DFT results

* tetragonal CaSnN₂ (space group I4̄2d): LDA directionally averaged hole effective mass (harmonic mean) 0.853 m_e
* orthorhombic BeZn₂S₃ (space group Imm2): r2SCAN directionally averaged hole effective mass (harmonic mean) 0.482 m_e
* YInN2 (space group Pmn21): TASK (remark: doubtful) directionally averaged hole effective mass (harmonic mean) 1.536 m_e
* monoclinic K₃Bi₃TeS₂Se₃ (space group Cm): optB86b-vdW (remark: doubtful) directionally averaged hole effective mass (harmonic mean) 1.108 m_e
* tetragonal Cs₂TeF₄Cl₂ (space group I4/mmm): r²SCAN+D4 directionally averaged hole effective mass (harmonic mean) 2.641 m_e
* monoclinic KHI₂ (space group C2/c): rVV10 directionally averaged hole effective mass (harmonic mean) 0.681 m_e, arithmetic mean of the Voigt and Reuss shear moduli 3.11 GPa, modulus of elasticity (Hill average) 8.51 GPa, ν_VRH 0.367, polycrystalline longitudinal elastic wave velocity v_l 2.126 km/s
* monoclinic CdInGaSe₂Te₂ (space group C2): LDA directionally averaged hole effective mass (harmonic mean) 0.159 m_e, ΔH_mix relative to CdGa₂Se₂Te₂ (C2) and CdIn₂Se₂Te₂ (C2) 3.768 meV atom⁻¹
* trigonal Cd₃Zn₃Se₅Te (space group P3m1): PBEsol+D3 directionally averaged hole effective mass (harmonic mean) 0.257 m_e
* trigonal Ga₈TeSe₇ (space group P3m1): LDA directionally averaged hole effective mass (harmonic mean) 0.263 m_e
* Mg2CdHgZn2Te6 (space group P2): AM05 directionally averaged hole effective mass (harmonic mean) 0.336 m_e, ΔH_mix relative to MgCdZnTe₃ (P2) and MgHgZnTe₃ (P2) 0.038 meV atom⁻¹
* orthorhombic Cs₂PtI₂Br₂ (space group Pmm2): r2SCAN (remark: doubtful) directionally averaged hole effective mass (harmonic mean) 3.397 m_e
* tetragonal LiZnAsO₄ (space group I4̄): PBEsol directionally averaged hole effective mass (harmonic mean) 3.094 m_e, arithmetic mean of the Voigt and Reuss shear moduli 22.05 GPa, modulus of elasticity (Hill average) 58.64 GPa, elastic stiffness c11 75.77 GPa, elastic stiffness c12 39.80 GPa
* monoclinic Ac₃LuO₆ (space group Cm): PBEsol (remark: doubtful) directionally averaged hole effective mass (harmonic mean) 2.091 m_e
* trigonal CsTlHfF₆ (space group P312): r2SCAN (remark: doubtful) directionally averaged hole effective mass (harmonic mean) 5.439 m_e
* monoclinic Zr₂S₃Se (space group Pm): r²SCAN+rVV10 directionally averaged hole effective mass (harmonic mean) 0.756 m_e
* KLaTi2O6 (space group C2/m): mBEEF (remark: doubtful) directionally averaged hole effective mass (harmonic mean) 1.544 m_e
* tetragonal CsAgHgSe₂ (space group I4̄m2): MS1 (remark: doubtful) directionally averaged hole effective mass (harmonic mean) 0.474 m_e
* cubic Cs₂SCl₆ (space group Fm3̄m): PBEsol directionally averaged hole effective mass (harmonic mean) 2.438 m_e, arithmetic mean of the Voigt and Reuss shear moduli 6.60 GPa, modulus of elasticity (Hill average) 16.69 GPa, elastic stiffness c11 18.85 GPa, elastic stiffness c12 8.37 GPa
* tetragonal scheelite LuNbO₄: PBEsol directionally averaged hole effective mass (harmonic mean) 1.920 m_e
* cubic TaMnCoAl (space group F4̄3m): r2SCAN directionally averaged hole effective mass (harmonic mean) 0.667 m_e
* GaSnIO6 (space group P312): r²SCAN+rVV10 directionally averaged hole effective mass (harmonic mean) 0.514 m_e
* trigonal TlCdRhCl₆ (space group P312): SCAN+rVV10 directionally averaged hole effective mass (harmonic mean) 2.329 m_e
* rhombohedral YGaCO (space group R3̄m): PBEsol directionally averaged hole effective mass (harmonic mean) 0.291 m_e, arithmetic mean of the Voigt and Reuss shear moduli 98.08 GPa, modulus of elasticity (Hill average) 243.4 GPa, elastic stiffness c11 310.3 GPa, elastic stiffness c12 77.26 GPa
* monoclinic CaBiSbF₈ (space group Cm): rVV10 directionally averaged hole effective mass (harmonic mean) 1.805 m_e, arithmetic mean of the Voigt and Reuss shear moduli 17.29 GPa, modulus of elasticity (Hill average) 46.13 GPa, ν_VRH 0.334, polycrystalline longitudinal elastic wave velocity v_l 3.699 km/s
* tetragonal Mg₂CdZnSe₄ (space group I4̄2m): PBEsol directionally averaged hole effective mass (harmonic mean) 0.334 m_e, arithmetic mean of the Voigt and Reuss shear moduli 17.50 GPa, modulus of elasticity (Hill average) 47.24 GPa, elastic stiffness c11 66.75 GPa, elastic stiffness c12 46.15 GPa
* monoclinic SnPbSi₂O₈ (space group P2/m): LDA directionally averaged hole effective mass (harmonic mean) 1.406 m_e
* tetragonal Ga₃BP₄ (space group P4̄m2): PBEsol directionally averaged hole effective mass (harmonic mean) 0.231 m_e, arithmetic mean of the Voigt and Reuss shear moduli 63.10 GPa, modulus of elasticity (Hill average) 156.2 GPa, elastic stiffness c11 188.3 GPa, elastic stiffness c12 36.63 GPa
* monoclinic Cu₂CaSiS₃Se (space group Cm): PBEsol directionally averaged hole effective mass (harmonic mean) 0.649 m_e, arithmetic mean of the Voigt and Reuss shear moduli 19.13 GPa, modulus of elasticity (Hill average) 52.43 GPa, ν_VRH 0.370, polycrystalline longitudinal elastic wave velocity v_l 4.898 km/s
* In2Te5 (space group I4/m): HLE16 (remark: doubtful) directionally averaged hole effective mass (harmonic mean) 0.781 m_e
* monoclinic Cu₂ScAlCl₈ (space group C2): PBEsol+D3(BJ)-ATM (remark: doubtful) directionally averaged hole effective mass (harmonic mean) 4.382 m_e
* tetragonal Sr₃PbTe₄ (space group P4/mmm): PBEsol directionally averaged hole effective mass (harmonic mean) 0.207 m_e, arithmetic mean of the Voigt and Reuss shear moduli 21.73 GPa, modulus of elasticity (Hill average) 54.67 GPa, elastic stiffness c11 66.83 GPa, elastic stiffness c12 37.13 GPa
* Sr2CaMg6Sb6 (space group P-31m): r2SCAN directionally averaged hole effective mass (harmonic mean) 0.260 m_e, highest phonon frequency at q = 0 for the cell used in the calculation 256.1 cm⁻¹, ΔH_mix relative to CaMg₂Sb₂ (P3̄m1) and SrMg₂Sb₂ (P3̄m1) 3.687 meV atom⁻¹